[r2SCAN meta-GGA] Sr₄MgIn (P4/mmm, #123): ε_2^inter(3 eV) = 5.2, ε_2^inter(5 eV) = 2.1
[r2SCAN meta-GGA] Mg₂RhPd (Fm3̄m, #225): mean net atomic charge of Mg from Bader analysis = 1.58 e, mean net atomic charge of Rh from Bader analysis = -1.66 e, mean net atomic charge of Pd from Bader analysis = -1.51 e
[r2SCAN meta-GGA] Zr₄FePt (I422, #97): unscreened Drude ħω_p = 2.45 eV, lowest bare plasma energy over all polarisations = 2.25 eV, lowest-energy plasmon = 15.61 eV, −ε_1/ε_2 at 633 nm = 0.29, solar absorptance of an opaque sample = 36 %, T_vis of a 10 nm film = 23 %
[r2SCAN meta-GGA] La3AuAl3 (C2/m): PDOS(E_F) of lanthanum 5d orbitals per eV per atom of La = 0.81, PDOS(E_F) of lanthanum 4f orbitals per eV per atom of La = 0.082, PDOS(E_F) of gold 5d orbitals per eV per atom of Au = 0.098, PDOS(E_F) of aluminum 3p orbitals per eV per atom of Al = 0.54